Simulation summary

Within r²SCAN, a substitutional Sb impurity at the Te site in Cu3NbSe3Te (No. 160) (1 out of 4) (remark: doubtful: two programs disagree under PBEsol) is found to have an average nearest-neighbor distance at the 4-coordinate dopant site of 2.617 Å.

A substitutional Sn impurity at the Ga site (site 4 of 4) in In3Ga4P7 (No. 160) (1 out of 12) was studied in r²SCAN (remark: doubtful: the k-mesh, or the interpolation on it, may be too coarse), where its average nearest-neighbor distance at the 4-coordinate dopant site equals 2.577 Å.

A substitutional Ag impurity at the Si site in Lu2Si2O7 (No. 12) (1 out of 6) was studied in HSE06, where its average nearest-neighbor distance at the 4-coordinate dopant site equals 1.990 Å and its ΔV/V (per-atom volumes) equals 3.355 %.

A substitutional Nb impurity at the Cu site in orthorhombic La2CuO4 (1 out of 4) was studied in r²SCAN, where its average nearest-neighbor distance at the 4-coordinate dopant site equals 1.979 Å and its ΔV/V (per-atom volumes) equals 12.09 %.

Within r2SCAN+rVV10, a substitutional Cl impurity at the S site in Fe2SSe (No. 99) (1 out of 8) (remark: doubtful: the cells may be in different spin or electronic states, so their differences needn't come from the stated change) is found to have an average nearest-neighbor distance at the 4-coordinate dopant site of 2.158 Å.

Te substituting for Cu in AgCu2PS4 (Pmn21) (1 in 8) was studied in r²SCAN, where its average nearest-neighbor distance at the 4-coordinate dopant site equals 2.699 Å and its ΔV/V (per-atom volumes) equals 5.141 %.

A substitutional C impurity at the N site (site 1 of 8) in W5Cr3N8 (No. 156) (4.17% C substitution) was studied in r²SCAN (remark: doubtful: the cells may differ in a second way, such as a distortion that only some of them made, so their differences needn't come from the stated change), where its average nearest-neighbor distance at the 4-coordinate dopant site equals 2.180 Å and its ΔV/V (per-atom volumes) equals -0.960 %.

A substitutional S impurity at the As site (site 2 of 3) in In8As3Sb5 (No. 8) (1 out of 9) was studied in r²SCAN (remark: doubtful: the k-mesh, or the interpolation on it, may be too coarse), where its average nearest-neighbor distance at the 4-coordinate dopant site equals 2.736 Å.